Simulation summary

Formula & Space group & System & Functional & Remark & Transition level above valence band (+3/+1) [eV] & Transition level below conduction band (+3/+1) [eV] & Transition level above valence band (+1/0) [eV] & Transition level below conduction band (+1/0) [eV] & Transition level above valence band (0/-1) [eV] & Transition level below conduction band (0/-1) [eV] \\
\hline
ordered In$_{0.5}$Al$_{0.5}$N & Pna2$_{1}$, #33 & carbon-on-nitrogen substitution, 4a (0.1, 0.15, 0.41) & HSE06 & further charges may be stable & 0.54 & 2.24 & 0.68 & 2.10 & 1.31 & 1.47 \\